Computed values

* V_O+H complex in a-InSiO with In:Si = 5:1, site-averaged (5 sites) with 2 In + 1 Si in the surrounding shell: HSE06 (remark: a learned potential made the glass; not checked against measurements) reaction energy per H for filling the vacancy from H2 gas (negative = favorable), charge state 0 when empty and +1 when filled, Fermi level at the CBM -1.21 eV, reaction energy per H for filling the vacancy from H2 gas (negative = favorable), charge state +2 when empty and +1 when filled, Fermi level at the CBM 0.12 eV